First-principles data

Q: What does LDA give for a slab cut parallel to the (100) plane of BaGaAlTe$_4$ (approximately 8 Å thick, indexed in the ordered unit cell, with S on the outermost Te sites)?
A: The ionisation energy is 5.7 eV.

Q: What does GGA-PBEsol give for the (001) surface of orthorhombic CsMnO4 [Pnma] (11.9 Å film)?
A: The ionisation energy is 7.3 eV.

Q: What does r2SCAN+rVV10 give for a 2D sheet of In$_2$SiS$_3$ [P$\bar{1}$, no. 2] (1-layer-thick film)?
A: The ionisation energy is 5.4 eV.

Task: estimate the HSE result for the (110) surface of Na$_4$GaI$_5$ [C2/m, no. 12] (8.6 Å thin film).
Answer: ionisation energy 5.9 eV

Task: estimate the vdW-DF-C09 result for the (10-11) surface of Hf2CN4 [P-3m1] (14.2 Å film).
Answer: ionisation energy 5.5 eV

Task: estimate the N12 result for the (11$\bar{2}$0) surface of ScInN$_2$ [P3m1, no. 156] (7.1 Å thin film).
Answer: ionisation energy 4.3 eV

Task: estimate the LDA result for the (11-20) surface of CdZn3Se3Te [P3m1] (10.3 Å film).
Answer: ionisation energy 5.4 eV

Q: What does GGA-PBEsol give for the (100) surface of orthorhombic perovskite CaHfS$_3$ (13.9 Å thin film)?
A: The ionisation energy is 6.1 eV.

Task: estimate the HSE result for a 2D sheet of As$_2$Se$_3$.
Answer: ionisation energy 5.4 eV

Q: What does r²SCAN give for the (010) surface of CdGe2O5 [P-1] (9.9 Å film)?
A: The ionisation energy is 7.0 eV.

Task: estimate the MS1 result for the (010) surface of GaAlNSb [Cc] (3.7 Å film).
Answer: ionisation energy 5.3 eV

Task: estimate the HSE12s result for a 2D sheet of Li$_2$TeI$_6$ [R$\bar{3}$, no. 148] (thickness of 2 layers).
Answer: ionisation energy 6.9 eV

Task: estimate the r²SCAN result for the (010) surface of RbNa$_2$H$_3$ [Immm, no. 71] (9.5 Å thin film).
Answer: ionisation energy 4.2 eV

Task: estimate the HSE result for the (001) surface of PbBiO$_2$F [P2$_1$/m, no. 11] (14.4 Å thin film).
Answer: ionisation energy 5.2 eV

Task: estimate the HISS result for the (100) surface of Cd$_2$Zn$_3$SSe$_4$ [C2, no. 5] (13.7 Å thin film).
Answer: ionisation energy 6.4 eV

Task: estimate the rSCAN result for the (100) surface of Pb$_4$STe$_3$ [C2/m, no. 12] (21.8 Å thin film).
Answer: ionisation energy 5.3 eV

Task: estimate the r²SCAN result for the (010) surface of Cd$_2$HgSSe$_2$ [Cmc2$_1$, no. 36] (7.4 Å thin film).
Answer: ionisation energy 5.9 eV

Task: estimate the rSCAN result for the (100) surface of CsNaPo [P4/nmm, no. 129] (13.4 Å thin film).
Answer: ionisation energy 3.9 eV

Q: What does TASK give for the (11$\bar{2}$0) surface of CdAlAsSe [R3m, no. 160] (8.2 Å thin film)?
A: The ionisation energy is 5.9 eV.

Task: estimate the r²SCAN result for the (110) surface of Zn2CdS3 [Cmc21] (11.7 Å film).
Answer: ionisation energy 6.3 eV

Q: What does optB88-vdW give for the (110) surface of Sr$_5$N$_2$S$_2$ [C2/m, no. 12] (13.4 Å thin film)?
A: The ionisation energy is 3.3 eV.

Q: What does GGA-PBEsol give for the (010) surface of Cs2TeO2F4 [C2/m] (9.4 Å film)?
A: The ionisation energy is 6.2 eV.

Q: What does HSE give for the (100) surface of Ba$_4$As$_2$O [I4mm, no. 107] (12.6 Å thin film)?
A: The ionisation energy is 2.4 eV.

Task: estimate the LDA result for the (11$\bar{2}$0) surface of CuPt-ordered Ga$_2$PAs (3.9 Å thin film).
Answer: ionisation energy 5.6 eV

Task: estimate the HSE result for the (11$\bar{2}$0) surface of CaMg$_5$As$_4$ [P$\bar{3}$m1, no. 164] (6.4 Å thin film).
Answer: ionisation energy 4.9 eV

Q: What does LDA give for the (010) surface of ScIn$_2$N$_3$ [Immm, no. 71] (4.6 Å thin film)?
A: The ionisation energy is 4.6 eV.

Task: estimate the GGA-PBEsol result for the (101) surface of Rb$_2$Hg$_2$SnI$_4$ [I4/mmm, no. 139] (18.8 Å thin film).
Answer: ionisation energy 4.3 eV

Task: estimate the HSE result for the (100) surface of YNbIr2Sb2 [Pmn21] (8.9 Å film).
Answer: ionisation energy 4.2 eV

Q: What does GAM give for the (110) surface of Mg$_2$SSe [I$\bar{4}$2d, no. 122] (6.1 Å thin film)?
A: The ionisation energy is 5.7 eV.

Q: What does rVV10 give for the (001) surface of Ta$_4$SiSe$_8$ [F$\bar{4}$3m, no. 216] (10.3 Å thin film)?
A: The ionisation energy is 4.4 eV.

Q: What does r2SCAN+SOC give for the (11$\bar{2}$0) surface of MgPbF$_6$ [R$\bar{3}$, no. 148] (13.3 Å thin film)?
A: The ionisation energy is 9.7 eV.

Task: estimate the LDA result for the (100) surface of CsLiPbSe2 [C2/m] (7.6 Å film).
Answer: ionisation energy 4.3 eV